With r2SCAN + transition-state theory with r2SCAN vibrations, we obtain for the point defect Al(i) in TiAl2 [Cmmm] (with lattice parameters ordered a < b) (remark: this method missed its lab check on diffusion in compounds; the barrier is too low for transition-state theory) a base-10 logarithm of the a-axis defect diffusivity in cm²/s at 300 °C of -2.4.
Calculations on the band of the symmetric Ru-F stretch of F bonded to three Ru (one mode per cell) at the reacting site after the step MoF6 → MoF5* + F* on bare (0001)-oriented Ru (A_cell = 1.0 nm²) with rev-vdW-DF2 (remark: the product may have lower forms) yield a mean length of the bonds involved in the stretch of 2.256 Å.
With scalar-relativistic PBE0, we obtain for an isolated pair of neutral Y and Ba atoms (lowest electronic state found, classical scattering by the repulsive part of the potential, by centre-of-mass energy) (remark: not checked against measurements) a momentum-transfer cross section at 100 eV of 5.93 Å², a momentum-transfer cross section at 300 eV of 3.63 Å², a momentum-transfer cross section at 1000 eV of 1.92 Å² and a momentum-transfer cross section at 3000 eV of 1.03 Å².
Calculations on [Ce(HO2)(H2O)7]³⁺(aq) + HO2⁻(aq) ⇌ [Ce(HO2)2(H2O)5]²⁺(aq) + 2 H2O (ligand, in any protonation state: peroxide) with ωB97M-V/SMD//B3LYP-D4 with no outer waters (remark: this method missed its lab check; the method's mean absolute error on like measurements is 8.1 log units) yield a log10 of the association constant at 25 °C of 21.5 and a standard Gibbs free energy change for the reaction at 25 °C of -122.9 kJ/mol.
With transition-state theory on HSE06-D3(BJ)//r2SCAN+rVV10, we obtain for the reaction Si2H6(g) → Si2H5* + H* (dissociative adsorption) at the two atoms of one dimer (bare Si and bare Si) on Si(001)-(2×1) with all other surface sites capped by Cl (lateral cell area of 2.36 nm²) (remark: r2SCAN+rVV10 missed its lab check on barriers) a log10(k/s⁻¹) from the adsorbed state at 1000 °C of 11.5.
With r2SCAN+rVV10, we obtain for the etch step (*Ge)2(*SiH)GeH + HF(g) → (*Ge)2(*SiH)GeF + H2(g) (HF replacing H) on Si0.5Ge0.5(100)(2×1) with one H per dimer atom (A = 1.22 nm² per surface cell) (remark: not checked against measurements; one random arrangement of the alloy) an adsorption energy of the reactant in the initial state, negative when bound of -0.24 eV, a ΔEr from isolated reactants to desorbed products of -0.38 eV, a reaction energy before product desorption, relative to the separated reactants of -0.44 eV and an E_des(product) of 0.05 eV.
Calculations on W3NiB3 [Cmcm] (r2SCAN structure, axes a < b < c) with hybrid DFT (HSE06) yield a product of bulk resistivity and electron mean free path for current along a, with constant mean free path of 16.7 ×10⁻¹⁶ Ω m², a ρ₀λ product along b (constant mean free path approximation) of 13.2 ×10⁻¹⁶ Ω m², a ρ₀λ product along c (constant mean free path approximation) of 15.2 ×10⁻¹⁶ Ω m² and a resistivity × mean free path (constant MFP, based on direction-averaged conductivity) of 14.9 ×10⁻¹⁶ Ω m².
With transition-state theory on optB88-vdW//r2SCAN+rVV10 (no better than guessing on published processes), we obtain for the initial uptake of bis(cyclopentadienyl)cobalt after the inhibitor acetic acid (100 Pa; a layer with a one-molecule gap in each cell wherever it stays) on bare Cu(111) versus amorphous SiO2 with 4.1 OH per nm² (precursor at 10 Pa) (remark: r2SCAN+rVV10 missed its lab check on sticking probabilities; first steps on ideal surfaces, not a film's selectivity; one patch of a glass that a learned potential made; the slab has a lower form; this approach missed its lab check on selectivity; uptake on Cu(111) is rough) a log10 of the ratio of the uptake rate on Cu(111) to that on SiO2 at 150 °C of -6.3.
Calculations on the reaction Ni(iPr-amd)2* + H* → Ni(iPr-amd)* + HiPr-amd* on Ni/Si-terminated NiSi(111) (HiPr-amd: N,N'-diisopropylacetamidine, iPr-amd: N,N'-diisopropylacetamidinate) with optB88-vdW//rev-vdW-DF2 (remark: the same calculation in rev-vdW-DF2 missed its lab check; the path may rise further; the barrier may be far too high, as the path may not begin at the reactant's lowest pose; only an estimate, as no saddle converged) yield an activation energy Ea (reference: reactants adsorbed separately) of 1.99 eV.
Calculations on loss of one H from AlH3(N(CH3)3)* to form AlH2(N(CH3)3)* and H* on Al-terminated Al3Ta(110) with rev-vdW-DF2 (remark: the saddle is mainly another motion than the bond's breaking) yield an Al-H separation at the saddle point for the dissociating bond of 2.75 Å, a ν_imag of the transition state (magnitude, slab frozen) of 94 cm-1, a net atomic Bader charges summed over the adsorbate in the transition state of -1.06 e and a ΔZPE‡ (forward) of -0.03 eV.
With RPBE, we obtain for the Va(Rh)–Zr(Rh) pair in rhodium metal (most stable configuration on the diffusion path) (remark: the same calculation in PBEsol missed its lab check) a relaxation volume of 1.3 Å3.
With RPBE//rev-vdW-DF2, we obtain for F adlayer on the Si-terminated t-WSi2(112) surface (lateral cell area: 1.24 nm²) (remark: not checked against measurements; the surface itself rearranges; may be far too high, as forms that rebuild the surface were set aside) an average formation energy per adsorbed species at 19.3 per square nanometre, relative to F2 in the gas phase of -3.34 eV and an average formation energy per adsorbed species at 23.3 per square nanometre, relative to F2 in the gas phase of -3.14 eV.
Calculations on polar orthorhombic (Pca21) Hf0.5Zr0.5O2 with Al on 12.5% of the cation sites and Ta on 12.5% of the cation sites (zero stress, single Hf12Zr12Al4Ta4O64 SQS, single domain, axis 1 ∥ long axis, axis 3 ∥ P (fluorite reference)) with DFT (r2SCAN) (remark: not checked against measurements; the polar phase is strongly distorted) yield a stiffness matrix element C11 of 73 GPa, a stiffness matrix element C22 of 344 GPa, a stiffness matrix element C33 of 318 GPa, a stiffness matrix element C23 of 114 GPa, a stiffness matrix element C13 of -9 GPa and a stiffness matrix element C12 of 60 GPa.
Calculations on the gas-phase dissociation SiMe2Ph⁺ → SiMe2 + Ph⁺ with ωB97M-V//ωB97X-D3(BJ) (remark: not checked against measurements) yield a dissociation energy at 0 K of 5.39 eV.
Calculations on the fcc Ir(111) / C40 VSi2(0001) junction (listed from the bottom up, matched at 3:1 surface cells, strained by up to 2%, close-packed rows parallel) with RPBE (remark: the same calculation in r2SCAN missed its lab check; an idealized interface) yield a work of adhesion between lower Ir and upper VSi2 of 4.28 J/m2.
With PBEsol (partly with r2SCAN force constants) + T-matrix and Boltzmann transport, we obtain for Br on N's site in wurtzite AlN [P63mc] (charge +2, no free-carrier scattering, 1e20 defects/cm³, averaged over directions) (remark: the same calculation in r2SCAN missed its lab check on dopants that give free carriers; the defect's scattering is probably a little low) a κL (300 K, defect IFC perturbation only) of 170 W/(m K).